{"compound": "Zr2SSe2Te", "space_group": "Cm", "method": "HSE06+D3(BJ)", "calculated energy band gap [eV]": 0.29}
{"compound": "Y3Zn2Ga", "space_group": "P-3m1", "system": "point defect V_Ga^{0}, supercell size: 36 atoms, reference: pure elements", "method": "PET-MAD-S 1.6 (machine-learned potential)", "formation enthalpy [eV]": 2.09}
{"compound": "Cd3Zn2S2Te3(11-20)", "space_group": "R3m", "system": "4.3 Å thick film", "method": "PET-MAD-S 1.6+D3(BJ) (machine-learned potential)", "surface formation energy [J m⁻²]": 0.31}
{"compound": "PbHgZn2Te4", "space_group": "Pmm2", "system": "neutral Te vacancy (next to 2 Hg and 2 Zn), 32-atom cell", "method": "HSE", "calculated widest gap in the density of states around EF [eV]": 0.926, "calculated E_LUMO − E_HOMO [eV]": 0.926}
{"compound": "CaAgF3", "space_group": "R3c", "system": "(11-20) surface, 8.9 Å film", "method": "HISS", "remark": "doubtful: it includes the strain energy of another functional's geometry", "surface formation energy [J m⁻²]": 0.48}
{"compound": "Nb5Mo4Ru", "space_group": "P4/mmm", "method": "GGA-PBEsol", "stiffness matrix element C33 [GPa]": 414.6, "stiffness matrix element C44 [GPa]": 70.86, "Poisson's ratio (Voigt–Reuss–Hill average)": 0.331, "vL (polycrystal) [km/s]": 6.042, "isotropic aggregate VS [km/s]": 3.036, "elastic Debye temperature θD [K]": 400.9}
{"compound": "magnesium tin nitride (MgSnN2)", "space_group": "I-42d", "system": "(110) slab, 8.5 Å thick film", "method": "TPSS", "CBM depth below vacuum [eV]": 4.22}
{"compound": "iridium monoboride (IrB)", "system": "(100) thin film, about 8 Å thick, with platinum in place of the outermost iridium", "method": "r²SCAN", "density of states within about 0.2 eV of the Fermi energy [states/eV per atom]": 0.322}
{"compound": "BaPtIn3", "space_group": "P4/nmm", "system": "(100) surface, 7.2 Å film", "method": "GGA-PBEsol", "surface formation energy [J m⁻²]": 0.78}
{"compound": "Nb3In", "space_group": "Pm-3n", "system": "point defect Au_In, 6.25% Au-doped", "method": "GGA-PBEsol", "density of states within about 0.4 eV of the Fermi energy [states/eV per atom]": 1.252}
{"compound": "In2GaAl4P7", "space_group": "Imm2", "system": "neutral In vacancy, 28-atom cell", "method": "HSEsol", "remark": "doubtful: the moment doesn't fit the electron count, so bands are partly filled on this k-mesh", "calculated widest gap in the density of states around EF [eV]": 1.026, "calculated E_LUMO − E_HOMO [eV]": 0.000, "net magnetic moment of the simulation cell (spin only) [μ_B]": 2, "highest spin moment of any atom [μ_B]": 0.471}
{"compound": "Hf2ZrSe6", "system": "sheet", "method": "DFT-LDA", "ionization potential (IP) [eV]": 5.82}
{"compound": "Nb3Sb", "space_group": "Pm-3n", "system": "neutral Sb-on-Nb antisite, 32-atom cell, Sb-rich", "method": "PET-OMat-S (machine-learned potential)", "formation enthalpy [eV]": 0.96}
{"compound": "LiVF6", "space_group": "C2/m", "system": "neutral F vacancy (site 1 of 2), 32-atom cell", "method": "PBEsol+U", "remark": "doubtful: the cell isn't fully relaxed", "net magnetic moment of the simulation cell (spin only) [μ_B]": 1, "highest spin moment of any atom [μ_B]": 0.953}
{"compound": "Zr2BiO2", "space_group": "I4/mmm", "method": "GGA-PBEsol", "density of states within about 0.4 eV of the Fermi energy [states/eV per atom]": 0.331}
{"compound": "CsBrF6", "space_group": "R-3m", "system": "(11-20) surface, 14.4 Å film", "method": "GGA-PBEsol", "ionization potential (IP) [eV]": 8.03}
{"compound": "Y2HfRh2", "space_group": "P4/mbm", "method": "r²SCAN", "heat of formation [eV per atom]": -0.72}
{"compound": "SrCoAsO6(11-20)", "space_group": "P312", "system": "4.9 Å thick film", "method": "GGA-PBEsol", "highest spin moment of any atom [μ_B]": 1.092}
{"compound": "CdHg3ZnS5", "space_group": "Cm", "system": "point defect V_Hg^{0} (site 3 of 3), 30-atom supercell", "method": "OFR2", "calculated widest gap in the density of states around EF [eV]": 0.351, "calculated E_LUMO − E_HOMO [eV]": 0.000}
{"compound": "full-Heusler TiRu2Ge", "method": "r²SCAN", "heat of formation [eV per atom]": -0.77}
{"compound": "Pt6Cu8SnPb", "space_group": "P-1", "method": "SevenNet-l3i5 (machine-learned potential)", "isotropic aggregate VS [km/s]": 1.573, "elastic Debye temperature θD [K]": 216.0}
{"compound": "BaCa2MgSe4", "space_group": "Cmcm", "system": "Cl substituting for Se (next to 4 Ca), 1 in 16", "method": "r²SCAN", "substitution energy [eV]": 0.37}
{"compound": "Ti4NbGa3(101)", "space_group": "I4/mcm", "system": "9.0 Å thick film", "method": "r²SCAN", "density of states within about 0.2 eV of the Fermi energy [states/eV per atom]": 0.796, "DOS spin polarization near EF [%]": 2.72, "highest spin moment of any atom [μ_B]": 1.194}
{"compound": "CaScTaIr2", "space_group": "I-4m2", "method": "r2SCAN+rVV10", "average volume per atom [A^3/atom]": 20.7}
{"compound": "Y3Pt2Ni", "space_group": "P21/m", "method": "MACE-MPA-0 (machine-learned potential)", "Voigt–Reuss–Hill shear modulus [GPa]": 31.04, "VRH Young's modulus [GPa]": 83.69, "Poisson's ratio (Voigt–Reuss–Hill average)": 0.348, "vL (polycrystal) [km/s]": 3.839, "isotropic aggregate VS [km/s]": 1.853, "elastic Debye temperature θD [K]": 221.6}
{"compound": "Cd4S3Se(010)", "space_group": "C2/m", "system": "7.7 Å thick film", "method": "HSE", "CBM depth below vacuum [eV]": 4.57}
{"compound": "Ta6RhSb", "space_group": "P-4m2", "method": "AM05", "density of states within about 0.4 eV of the Fermi energy [states/eV per atom]": 0.763}
{"compound": "Hf2Nb2CN3(110)", "space_group": "P2/m", "system": "8.0 Å thick film", "method": "GGA-PBEsol", "density of states within about 0.2 eV of the Fermi energy [states/eV per atom]": 0.375}
{"compound": "SrAu2Cu(10-10)", "space_group": "R-3m", "system": "7.7 Å thick film", "method": "GGA-PBEsol", "surface formation energy [J m⁻²]": 1.02}
{"compound": "CoAuCu4Sn6", "space_group": "P-3m1", "system": "(10-10) surface, 10.6 Å film", "method": "HSE", "remark": "doubtful: it includes the strain energy of another functional's geometry", "surface formation energy [J m⁻²]": 0.94}
{"compound": "Rb2MgZn2Se4", "space_group": "C2/m", "method": "HISS", "calculated energy band gap [eV]": 3.35}
{"compound": "CaScZnGa(110)", "space_group": "F-43m", "system": "12.2 Å thick film", "method": "v2-sregTM", "calculated energy band gap [eV]": 0.00}